Simulation summary

Hg2CdO2(SO4) in P-1, element: O, site: O2 / BSE on r²SCAN / depth of the O K edge's first peak under the conduction band by the Bethe-Salpeter equation 0.2 eV / linear dichroism of the O K edge 5.46 Mb
ZrMo2O8 in Pmn21, element: O, site: O4 / BSE on r²SCAN / depth of the O K edge's first peak under the conduction band by the Bethe-Salpeter equation 2.7 eV / linear dichroism of the O K edge 3.73 Mb
SrYGa3O7 in Cmm2, element: O, site: O1 / BSE on r²SCAN / depth of the O K edge's first peak under the conduction band by the Bethe-Salpeter equation -0.1 eV / linear dichroism of the O K edge 1.67 Mb
Aurivillius-phase SrBi2Ta2O9 in Cmc21, element: O, site: O3 / BSE on r²SCAN / depth of the O K edge's first peak under the conduction band by the Bethe-Salpeter equation -0.4 eV / linear dichroism of the O K edge 2.53 Mb
CsCrO3F in Cc, element: O, site: O2 / BSE on r²SCAN / depth of the O K edge's first peak under the conduction band by the Bethe-Salpeter equation 4.9 eV / linear dichroism of the O K edge 3.91 Mb
Ba2ZnO3 in C2/c, element: O, site: O4 / BSE on r²SCAN / depth of the O K edge's first peak under the conduction band by the Bethe-Salpeter equation 0.3 eV / linear dichroism of the O K edge 1.22 Mb
CaH4As2O8 in P-1, element: O, site: O2 / BSE on r²SCAN / depth of the O K edge's first peak under the conduction band by the Bethe-Salpeter equation 2.7 eV / linear dichroism of the O K edge 6.93 Mb
La2Si3O9 in P-1, element: O, site: O2 / BSE on r²SCAN / depth of the O K edge's first peak under the conduction band by the Bethe-Salpeter equation 0.5 eV / linear dichroism of the O K edge 2.15 Mb